Calculated properties

We ran r2SCAN with semicore states on a Ga atom (bonded to 5 O at 1.86 to 2.04 Å) in amorphous indium gallium oxide with an atomic In:Ga ratio of 1:1 (non-defective cell, melt-quench realization 4) (remark: such values missed their lab check; a learned potential made the glass) and found that its quadrupole coupling C_Q of ⁷¹Ga is 7.0 MHz.
When a pair made of hafnium incorporated on the silicon sublattice and a vacancy on the oxygen sublattice in alpha-quartz silicon dioxide [P3221] (net spin moment: 0 μB for charge +2, 1 μB for charge +1, metastable defect configuration for charge +2) is calculated with r2SCAN meta-GGA (remark: a lower electronic state was found; one charge is never the lowest (negative U); such values missed their lab check), the relaxation energy (charge +2, from the geometry of charge +1) is 3.39 eV and the relaxation energy (charge +1, from the geometry of charge +2) is 1.87 eV.
When Sn impurity at the Σ5 (310)[001] symmetric tilt grain boundary in face-centered cubic Rh (1 solute atom per 0.91 nm²) is calculated with r2SCAN meta-GGA (remark: only its sign was checked against measurements), the Rice-Wang change in the work of separation per solute atom (negative if embrittling) (solute at its most stable site on either fracture surface) is -1.31 eV and the change in the work of separation per area (solute at its most stable site on either fracture surface) is -0.23 J/m².
When Mo on C's site in C [Fd-3m] (charge +1, 1 unpaired electron, no free-carrier scattering, 1e20 defects/cm³) is calculated with HSE06 (partly with r2SCAN force constants) + T-matrix and Boltzmann transport (remark: the same calculation in r2SCAN missed its lab check on dopants that give free carriers; leaves out scattering by the defect's spin or reorientation; rough, as its electronic state depends on the k-points), the lattice thermal conductivity at 200 K is 334 W/(m K), the lattice thermal conductivity at 400 K is 361 W/(m K) and the lattice thermal conductivity at 600 K is 360 W/(m K).